DFT results

formula & space group & case & theory & remark & result \\
\hline
Al$_2$PAs & #156 & +1.2% biaxial strain in the (0001) plane & DFT-PBE & - & strain energy E$_s$ 3.242 meV/atom; avg. in-plane stress (+ = tension) 1.961 GPa \\
MoS$_2$ & - & sheet, +1% biaxial strain in its plane & GFN1-xTB (tight binding) & - & strain energy E$_s$ 2.088 meV/atom; average in-plane stress σ$_{2D}$ (+ tensile, − compressive) 1.053 N/m \\
CoNiB & Ima2 & +1.6% biaxial strain in the (001) plane & PET-OMat-S (machine-learned potential) & - & strain energy E$_s$ 5.171 meV/atom; avg. in-plane stress (+ = tension) 5.963 GPa \\
Al2ZrO5 & Cmcm & +3% biaxial strain in the (001) plane, other dimensions held & rigid-ion Morse (force field) & - & strain energy E$_s$ 27.29 meV/atom; avg. in-plane stress (+ = tension) 12.04 GPa \\
AlInCdO$_4$ & #74 & -2.4% biaxial strain in the (001) plane & DFT-PBE & - & strain energy E$_s$ 7.635 meV/atom; avg. in-plane stress (+ = tension) -3.979 GPa \\
GaPtCa & #62 & -1% uniaxial strain along [100] & PET-OMat-S (machine-learned potential) & - & strain energy E$_s$ 0.462 meV/atom; uniaxial stress σ (positive in tension) -0.704 GPa \\
AlGaP$_2$ & #156 & +1.5% uniaxial strain along [11-20] & GFN1-xTB (tight binding) & - & strain energy E$_s$ 1.501 meV/atom; uniaxial stress σ (positive in tension) 1.467 GPa \\
WNbO$_4$ & #65 & +4.5% shear strain between [001] and [100] & DFT-PBEsol & - & strain energy E$_s$ 9.696 meV/atom; τ 6.062 GPa \\
W$_3$MoSe$_6$Te$_2$ & - & sheet, +2% uniaxial strain in its plane, at right angles to a shortest lattice vector & Stillinger-Weber (force field) & - & strain energy E$_s$ 4.385 meV/atom; uniaxial membrane stress (negative in compression) 2.140 N/m \\
Ge$_2$PBr & - & sheet, -2.4% biaxial strain in its plane & DFT-PBE & - & strain energy E$_s$ 6.341 meV/atom; average in-plane stress σ$_{2D}$ (+ tensile, − compressive) -2.054 N/m \\
β-AlGaO$_3$ & - & +6.75% shear strain between [001] and [010] & DFT (LDA) & - & strain energy E$_s$ 8.326 meV/atom; τ 4.032 GPa \\
B2 MnNi & Pm-3m & -1.2% biaxial strain in the (110) plane & PET-OMat-S (machine-learned potential) & not the ground state & strain energy E$_s$ 3.328 meV/atom; avg. in-plane stress (+ = tension) -3.683 GPa \\
SnGeSe$_2$ & #166 & -3% biaxial strain in the (11-20) plane & DFT-PBE & - & strain energy E$_s$ 17.04 meV/atom; avg. in-plane stress (+ = tension) -3.682 GPa \\
VCuOTe & #129 & -0.5% biaxial strain in the (001) plane & MACE-MPA-0 (machine-learned potential) & - & strain energy E$_s$ 0.320 meV/atom; avg. in-plane stress (+ = tension) -0.613 GPa \\
AlGa$_5$N$_6$ & #156 & -1% uniaxial strain along [11-20] & MACE-MPA-0 (machine-learned potential) & - & strain energy E$_s$ 0.982 meV/atom; uniaxial stress σ (positive in tension) -2.733 GPa \\
Hg$_2$MnTe$_3$ & #8 & +1.5% shear strain between [010] and [001] & PET-OMat-S (machine-learned potential) & - & strain energy E$_s$ 0.292 meV/atom; τ 0.172 GPa \\
HfGeO4 & I41/a & +2.25% uniaxial strain along [110] & DFT-r2SCAN & - & strain energy E$_s$ 4.821 meV/atom; uniaxial stress σ (positive in tension) 6.629 GPa \\
Bi$_3$SbTe$_6$ & #6 & +3% biaxial strain in the (001) plane & PBE+D3(BJ) & - & strain energy E$_s$ 11.08 meV/atom; avg. in-plane stress (+ = tension) 1.730 GPa \\
MoW$_3$S$_2$Se$_6$ & #6 & +3% uniaxial strain along [010] & PBE+D3(BJ) & - & strain energy E$_s$ 9.624 meV/atom; uniaxial stress σ (positive in tension) 5.230 GPa \\
VMnO$_4$ & #63 & +3% uniaxial strain along [100] & MACE-MPA-0 (machine-learned potential) & doubtful: it relaxed to a cell whose proportions differ from the given one's by over 8% & strain energy E$_s$ 4.739 meV/atom; uniaxial stress σ (positive in tension) 4.069 GPa \\
half-Heusler CoTiSb & - & -1% biaxial strain in the (111) plane & DFT-PBE & - & strain energy E$_s$ 2.636 meV/atom; avg. in-plane stress (+ = tension) -2.471 GPa \\
Ni$_2$Pd$_3$PtSi$_3$ & #38 & +2% uniaxial strain along [001], other dimensions held & PET-OMAD-S (machine-learned potential) & - & strain energy E$_s$ 4.092 meV/atom; uniaxial stress σ (positive in tension) 4.987 GPa \\
chalcopyrite CdSiAs$_2$ & #122 & +1.5% biaxial strain in the (001) plane & DFT-PBE & - & strain energy E$_s$ 2.581 meV/atom; avg. in-plane stress (+ = tension) 1.128 GPa \\
SnGeSi2O8 & Pmmm & +0.5% uniaxial strain along [010] & rigid-ion Morse (force field) & - & strain energy E$_s$ 0.243 meV/atom; uniaxial stress σ (positive in tension) 1.625 GPa \\